DFT results

- CaAg2Ge2 (I4/mmm), (100) surface, 4.3 Å film: r2SCAN surface energy 0.96 J/m2
- CoMg4 (001) (#15), 15.6 Å thick film: HSE06 (remark: doubtful: it includes the strain energy of another functional's geometry) surface energy 0.87 J/m2
- TaHfN (100) (#129), 6.5 Å thick film: r2SCAN+D3(BJ)+SOC (remark: doubtful: it includes the strain energy of another functional's geometry) surface energy 3.05 J/m2
- InAg2Au (100) (#119), 8.3 Å thick film: r2SCAN surface energy 0.87 J/m2
- AuRa2O3 (001) (#71), 13.4 Å thick film: HSE06 (remark: doubtful: it includes the strain energy of another functional's geometry) surface energy 0.48 J/m2
- WV3 (110) (#225), 8.5 Å thick film: r2SCAN+SOC (remark: doubtful: it includes the strain energy of another functional's geometry) surface energy 2.84 J/m2
- Pd2TeSe6 (11-20) (#162), 10.1 Å thick film: PBEsol surface energy 0.33 J/m2
- Ni6W7 (10-11) (#166), 12.2 Å thick film: MEAM (force field) surface energy 2.96 J/m2
- ordered W0.75Mo0.25C (100) (#44), 7.2 Å thick film: HSE06 (remark: doubtful: it includes the strain energy of another functional's geometry) surface energy 4.15 J/m2
- ZrTiN (C2/m), (010) surface, 7.9 Å film: r2SCAN surface energy 2.29 J/m2
- HgCu2SiS3Se (010) (#8), 3.9 Å thick film: MS0 (remark: doubtful: it includes the strain energy of another functional's geometry) surface energy 0.32 J/m2
- AgNiCo2 (110) (#99), 3.7 Å thick film: MACE-MPA-0 (machine-learned potential) surface energy 1.71 J/m2